{"compound": "Br₂ClHK₄", "space_group": "P2/m", "method": "PET-OMAD-S (machine-learned potential)", "Hill shear modulus [GPa]": 8.16, "isotropic Young's modulus in the Voigt–Reuss–Hill (VRH) scheme [GPa]": 20.50, "polycrystalline Poisson's ratio ν (Hill average)": 0.256, "polycrystalline longitudinal sound velocity [km/s]": 3.255, "aggregate shear-wave velocity V_S [km/s]": 1.864, "Debye temperature from elastic constants [K]": 195.9}
{"compound": "CoF₄Ge", "space_group": "C2/c", "system": "under an applied pressure of 3 GPa", "method": "HSE06 hybrid DFT", "average volume per atom [Å^3/atom]": 12.6}